Calculated properties

formula	symmetry	system	theory	remark	result
the aqueous cleavage of the Si-C bond of Si(OH)3-CH3 (a cluster model of a low-k organosilicate) by acid hydrolysis with H3O⁺	-	2 further explicit waters, etchant at 1 mol/L, an alternative to the lowest path found, dissociative path	PBE0-D3(BJ)/SMD//B3LYP-D4	this method missed its lab check; probably too high, as the hydronium must stay beside the bond	Gibbs energy barrier at 25 °C (largest rise from the reactants or any minimum reached first) 161.5 kJ/mol
zincblende GaP	F-43m, cubic	tantalum substitutional on gallium, total magnetic moment 2 μB for q = 0 and 1 μB for q = -1	r²SCAN	the spin is unsure; such energies were too low in their lab check	vertical photoionization energy (electron release from charge -1) 0.10 eV; vertical emission energy if radiative (hole capture at charge -1) 1.75 eV
gaseous WBr	-	name: tungsten monobromide	binary-encounter-Bethe (BEB) theory on Hartree-Fock orbitals with an ωB97M-V threshold	not checked against measurements; its ionization threshold is unsure	electron-impact ionization rate coefficient (Maxwellian electrons, kT = 2 eV) 8.3e-16 m³/s
near-interface O vacancy with incorporated H in the Si4O5N2/Si(001) stack	-	distance from interface 2 into the Si: 0.6 Å	HSE	one site in one model	net spin moment (charge state +1) 0.00 μB; length of the H atom's shortest bond, to Si (charge state +1) 1.609 Å; intrinsic atomic orbital (IAO) charge of the H atom (charge state +1) -0.13 e
thermal ALD of Ni on Ni(111) from Ni(EtCp)2, then HCHO	-	doses: 10 Pa for 2 s then 100 Pa for 10 s, with 5 s purges	a mean-field microkinetic model on rev-vdW-DF2 (worse than guessing on published processes)	this model missed its lab check; may miss an oxide, with no Hubbard U; the model has no sink for the precursor's carbon, so any that stays limits growth; no growth of Ni, with solid C favoured; that may be false, as this functional puts deposition too far uphill	net Ni growth per cycle (100 °C) 0.00 atoms/nm²; net Ni growth per cycle (200 °C) 0.00 atoms/nm²; net Ni growth per cycle (300 °C) 0.00 atoms/nm²; net Ni growth per cycle (400 °C) 0.00 atoms/nm²
wurtzite GaN	P63mc	Mn on Ga's site next to O on N's site, charge +1, spin 2, about Cs symmetry, nucleus: O with 3 Ga at 1.99 to 2.00 Å and 1 Mn at 2.15 Å, part of the defect, 2.15 Å from the atom with the most spin	r²SCAN on HSE06 geometries	-	quadrupole coupling eQVzz/h of ¹⁷O 2.27 MHz; net spin on the atom (in its Voronoi cell) 0.082 electrons
Si monovacancy in the vicinity of the Si0.5Ge0.5(001)/SiO2 interface with Si0.5Ge0.5 biaxially strained to the Si lattice parameter	-	depth in Si0.5Ge0.5 = 7.9 Å relative to interface 1, first-shell neighbours 2×Ge, 2×Si	HSE	one site in one model; one charge is only metastable; the defect moves or rebonds away from this site; this method missed its lab check	transition level above valence band of Si0.5Ge0.5 (-2/-3) 1.03 eV; transition level below conduction band of Si0.5Ge0.5 (-2/-3) -0.30 eV; transition level above valence band of amorphous SiO2 (-2/-3) 5.00 eV; transition level below conduction band of amorphous SiO2 (-2/-3) 2.47 eV
zincblende SiGe	F-43m, cubic	fluorine–phosphorus complex (F_i–P_Si), an ordered alloy, charge 0, Cs symmetry, local vibrational mode: the highest of 7, mostly of atoms other than the defect's F and P	r²SCAN	-	harmonic wavenumber 427 cm-1; harmonic wavenumber (64-site cell, one k-point) 430 cm-1; harmonic wavenumber (³⁰Si in place of ²⁸Si at a Si 1.83 Å from the defect's F) 420 cm-1
periodic (101) heterostructure of rutile-structured TiO2 and GeO2	-	1/3 cation-layer period, stress-free, P21/c symmetry, axes of the parent rutile cell	PBEsol on r²SCAN+rVV10 geometries	not checked against measurements	mean Born effective charge of O along a -2.34 e; mean Born effective charge of O along b -2.34 e; mean Born effective charge of O along c -2.55 e
single Ca atom on freestanding 1H-MoSe2 monolayer with two adjacent Se column vacancies (four Se atoms missing)	-	adsorption site, 77-atom periodic sheet	r²SCAN+rVV10	-	highest filled level relative to the vacuum (on the atom's side) -4.84 eV; lowest empty level relative to the vacuum (on the atom's side) -4.19 eV
solid Al2(C7H16NO)2(tBu)4 (C7H16NO has SMILES CC(C)(C)NCCC[O-])	-	molecular crystal, SG C2/c, 4 f.u./primitive cell, hypothetical packing from the Ga analog, disordered structure modeled as ordered	rev-vdW-DF2	-	mean Al-O bond length 1.875 Å; mean Al-C bond length 2.019 Å; shortest intermolecular H-H contact 2.22 Å; shortest intermolecular C-H contact 2.81 Å; shortest intermolecular C-C contact 3.56 Å
SiH3N(CH3)2(ads) → N(CH3)2(ads) + SiH3(ads) on NbSi2(10-12) (Si termination, Cl precoverage 9.1 nm⁻²)	-	cell cross-section 1.53 nm^2	harmonic transition-state theory on RPBE//rev-vdW-DF2	the layer has a lower arrangement that the search missed; the surface itself rearranges; the layer rearranges into a higher form than its reference, and a lower one may exist; the search may have missed a lower arrangement of the layer; may include a further rebuilding of the surface; may be too fast, as any rise to the separated fragments isn't counted	log10 of the reaction probability per collision from the gas (300 °C, if the layer doesn't block it) -27.7
Dy2O3	Ia-3	Nb on Dy's site, on the 8a site with 6 O neighbours at a mean 2.28 Å	r²SCAN with HSE06 band edges	-	zero phonon line (hole capture at charge +1) 3.65 eV; relaxation energy (hole capture at charge +1) 1.04 eV; mean phonon energy (hole capture at charge +1) 66 meV; lower bound on the Huang Rhys factor (hole capture at charge +1) 15.8; classical barrier to nonradiative capture (hole capture at charge +1) 1.64 eV; emission width at 300 K (hole capture at charge +1) 0.67 eV
pair of neutral La and Re atoms in vacuum	-	lowest-energy electronic solution found, classical scattering integral over the repulsive part of the pair potential, energy as ECM	scalar-relativistic r²SCAN	not checked against measurements	momentum-transfer cross section (at 100 eV) 5.37 Å²; momentum-transfer cross section (at 300 eV) 3.68 Å²; momentum-transfer cross section (at 1000 eV) 2.19 Å²; momentum-transfer cross section (at 3000 eV) 1.24 Å²
CuAu-I ordered InGaAs2	P-4m2, tetragonal	niobium substitutional on gallium, ordered alloy, ground-state structure in each charge state	r²SCAN	not checked against measurements	lowest principal value of the elastic dipole (positive if it expands the crystal) (charge 0) 2.5 eV; middle principal value of the elastic dipole (positive if it expands the crystal) (charge 0) 3.5 eV; highest principal value of the elastic dipole (positive if it expands the crystal) (charge 0) 3.5 eV
monoclinic HfO2(010) slab contacted on both sides by TiN(001), with a surplus of 7.5 O atoms nm⁻²	-	Hf atom (bonded to 7 O at 2.05 to 2.40 Å and 1 F at 2.69 Å; bonded to the added F; 3.2 Å into the monoclinic HfO2(010) from the electrode's outer plane) at interstitial F (0.6 Å outside the electrode's outer plane) in a stack	r²SCAN ΔSCF	atoms' shifts narrowly missed their lab check; one small model of the interface; includes a wider rearrangement of the stack; atoms move off their sites; the oxide's binding energies are probably too high	difference of the Hf 4f binding energy from that of gaseous HfF4 (the solid's counted from the Fermi level, and the gas's from the vacuum level) -8.83 eV